[r²SCAN+rVV10] MeOH adsorbed on TiN(111), with a full layer of O in the places of the next N, coverage 1.08 per nm², intact (remark: not checked against measurements; an idealized termination): adsorption energy (negative if bound) = -0.49 eV
[DD-PBE0] V_O in amorphous In-Ga-O (In:Ga = 2:1 at. ratio), EF − E_CBM = 0, Δμ = 0 with respect to ½O₂ (remark: a learned potential made the glass; not checked against measurements): spread (σ) between samples of the formation energy at the lowest-energy site, charge state +2 = 0.23 eV, spread (σ) between samples of the formation energy at the lowest-energy site, charge state 0 = 0.28 eV
[r²SCAN+rVV10] amorphous SiCN:H dielectric whose H atomic fraction is 39% (represented by Si₃₆N₂₂C₂₈H₅₄), one Kr atom, most stable site in a single supercell, center 2.82 Å from the nearest unperturbed host atom, shortest guest–host distance d(Kr–H) = 2.85 Å (remark: not checked against measurements; the glass is a bond-switching model): solution energy (relative to the free gas, negative if bound) = -0.29 eV, zero-point correction to the dissolution energy = 0.01 eV
[PBE0-D3(BJ)] gaseous HfF4(NH2Me): permanent dipole moment = 5.68 D, energy of the highest occupied molecular orbital = -9.52 eV, calculated HOMO/LUMO gap, ΔEH-L = 8.76 eV, zero-point vibrational energy = 198.6 kJ/mol, standard molar entropy at 298 K = 425 J/(mol K), harmonic vibrational frequency of the most intense IR band = 619 cm⁻¹
[rev-vdW-DF2] dissociation of adsorbed CH₃CH₂C(O)CHCCC into adsorbed CH₃CHC(O)CHCCC and H on Ir(211) (remark: this method missed its lab check): activation energy (Ea) relative to the adsorbed reactant state = 0.65 eV
[DFT (r2SCAN)] O vacancy in the near-interface region of SiO₂ on polar-face 4H-SiC, 3.1 Å into the amorphous SiO2 from interface 1, the Si face, (0001), of 4H-SiC against SiO2, at a site bonded to 2 Si, Fermi level at the VBM of 4H-SiC, against O2 molecules (remark: one site in one model; not checked against measurements): defect formation energy in charge state +2 = 5.62 eV, defect formation energy in charge state +1 = 6.25 eV, defect formation energy in charge state 0 = 5.94 eV
[r²SCAN + dilute-defect thermodynamics] ScAl (Pm-3m, No. 221), aluminum vacancy (remark: not checked against measurements): low-T effective defect formation energy, E_f^eff, for the on-stoichiometry crystal = 0.90 eV
[TASK] interstitial H in the Al₂O₃/Si(001) interface region, 0.2 Å into the Si from interface 2, the lower (001) face of Si against Al2O3, bonded to 1 O at charge +1, bonded to 1 Si at charge -1 (remark: one site in one model; one charge is only metastable; not converged with the cell's size; its depth differs with its charge; the same calculation in HSE06 missed its lab check): thermodynamic transition level ε(+1/-1) relative to the Si valence band maximum = -0.01 eV
[rev-vdW-DF2] F in place of one Al atom 4.1 Å below the Al/Co-terminated CoAl(110) surface, F relaxes off the site (remark: this method missed its lab check on pure metals): ΔE for host + HF(g) → host with F replacing one Al + ½ H₂(g) + Al(s) = 5.28 eV
[detailed balance with unit sticking on rev-vdW-DF2] CH₃CH₂CH₂CH₃ on a NiSi(010) surface terminated by both Ni and Si atoms (indexed with b < a < c) (remark: this method missed its lab check on binding energies): log₁₀ of the desorption rate coefficient in s⁻¹ at 200 °C = 11.6, log₁₀ of the desorption rate coefficient in s⁻¹ at 300 °C = 12.2, log₁₀ of the desorption rate coefficient in s⁻¹ at 400 °C = 12.6
[ωB97X-D3(BJ)] oxo-transfer reaction MoOF₄ + CO → MoF₄ + CO₂ in the gas phase (remark: spin-contaminated): transition-state entropy at 298 K and 1 bar (relative to the separated reactants, singlet path) = -129.3 J/(mol K), zero-point contribution to the transition-state enthalpy (relative to the separated reactants, singlet path) = 0.5 kJ/mol
[r²SCAN+rVV10] clean InP(110), reaction SiH4(g) → SiH3* + H* (dissociative adsorption; SiH3 goes to the P atom and H to the In atom) at two top atoms that surface each other across a trough (bare In and bare P), 1.47 nm² cell: change in outward dipole moment per cell from the initial surface to the transition state = 0.04 e Å, change in the cell's outward dipole (with the products adsorbed, from the surface before the step) = 0.04 e Å